r2SCAN+D3(BJ) run on Cd5HgS4Se2 (C2) finished: bulk modulus = 22 GPa
MACE-MPA-0 (machine-learned potential) run on Ag2CdSiTe4 (I-42m) finished: bulk modulus = 37 GPa
DFT-PBEsol run on Sn5Ge4Si (Imm2) finished: bulk modulus = 53 GPa
GFN1-xTB (tight binding) run on PbGe2Si5 (Pmm2) finished: bulk modulus = 68 GPa